According to HSE06+D3, alpha-arsenic telluride (C2/m) (+2% biaxial (001) strain at constant perpendicular cell length) has a mean nearest-neighbor separation of 2.683 Å, a minimum first-shell distance around Te of 2.620 Å and a longest center-to-vertex distance in the Te coordination polyhedron of 3.320 Å. According to SG4, In2Al2As3Sb (R3m) has an isotropic shear modulus μ (Hill approximation) of 25.35 GPa, a Hill-averaged Young's modulus of 66.28 GPa, an elastic stiffness c11 of 93.67 GPa, an elastic stiffness c12 of 40.93 GPa, an elastic stiffness c13 of 34.16 GPa and an elastic stiffness c33 of 111.1 GPa. At the PET-OMat-S (machine-learned potential) level, MoV2N (C2/m) shows an isotropic shear modulus μ (Hill approximation) of 102.4 GPa, a Hill-averaged Young's modulus of 268.2 GPa, a Poisson's ratio (Voigt–Reuss–Hill average) of 0.310, a polycrystalline longitudinal sound velocity of 7.093 km/s, a speed of sound (shear waves, polycrystal) of 3.725 km/s and a Debye temperature from elastic constants of 543.0 K. According to hybrid DFT (HSE06), BeZnS2 (Pmn21) has a calculated band-gap energy of 3.91 eV.